Simulation summary

Q: What does DD-PBE0 on HSE06 geometries give for substitutional Cu in diamond (carbon) (charge +1, spin 1, about C3v symmetry, nucleus: C with 4 C at 1.54 to 1.56 Å, 2.95 Å from the atom with the most spin, mean of 3 alike)?
A: The carbon-13 contact hyperfine coupling is 3.38 MHz, the dipolar part of the ¹³C hyperfine interaction, (A∥ − A_iso)/2 is -0.49 MHz and the spin density integrated over the atom's Voronoi cell is 0.011 electrons.

Task: estimate the PBEsol on HSE06 geometries result for N in an interstitial position in 4H-silicon carbide [P6_3mc] (4H polytype, charge +2, spin 1/2, about Cs symmetry, nucleus: C with 4 Si at 1.83 to 1.90 Å, 2.71 Å from the atom with the most spin, mean of 2 alike).
Answer: carbon-13 contact hyperfine coupling 8.62 MHz, dipolar part of the ¹³C hyperfine interaction, (A∥ − A_iso)/2 1.99 MHz and spin density integrated over the atom's Voronoi cell 0.017 electrons

Task: estimate the hybrid DFT (HSE06) result for a defect pair of Ga on the Si site and C on the Si site in α-quartz silica [P3_221] (charge 0, spin 1/2, about C1 symmetry, nucleus: C with 3 O at 1.23 to 1.31 Å, part of the defect, 2.56 Å from the atom with the most spin).
Answer: carbon-13 contact hyperfine coupling -0.01 MHz, dipolar part of the ¹³C hyperfine interaction, (A∥ − A_iso)/2 0.96 MHz and spin density integrated over the atom's Voronoi cell -0.001 electrons

Task: estimate the DD-PBE0 on HSE06 geometries result for C on Si's site in beta-Si3N4 [P63/m] (charge -1, spin 1/2, about C1 symmetry, nucleus: C with 3 N at 1.44 to 1.46 Å, part of the defect and with the most spin) (remark: this charge is never the stable one).
Answer: carbon-13 contact hyperfine coupling 186 MHz, dipolar part of the ¹³C hyperfine interaction, (A∥ − A_iso)/2 77.8 MHz and spin density integrated over the atom's Voronoi cell 0.642 electrons